As₂ClLu₅O₁₀ (#12) by HSE06 hybrid DFT → calculated E_gap 4.1 eV
Al₂SrTe₄ (#97) by r2SCAN+rVV10 → calculated E_gap 1.9 eV
CdBrCl (R3m) by r2SCAN+rVV10 → calculated E_gap 3.5 eV
H₂I₂Ni (#12) by HSE06 hybrid DFT → calculated E_gap 2.5 eV
Cl₈Na₆Tl (#225) by HSE06 hybrid DFT → calculated E_gap 0.7 eV
Cl₈Hg₂KLa (#2) by r2SCAN+rVV10 → calculated E_gap 3.1 eV
HoRb₃Tb₂Te₆ (#12) by r2SCAN+rVV10 (remark: 4f levels left out) → calculated E_gap 1.6 eV
Cl₆Eu₂K (#162) by HSE06 hybrid DFT → calculated E_gap 0.0 eV